- NbMo2N3 [P-6m2], +1% biaxial strain in the (10-10) plane: r2SCAN lattice parameter c 17.36 Å, mass density 8.704 g/cc, mean NN distance 2.197 Å, shortest bond length from Nb to its first coordination sphere 2.222 Å, maximum first-shell bond length around niobium 2.235 Å, strain perpendicular to the (101̄0) plane -0.816 %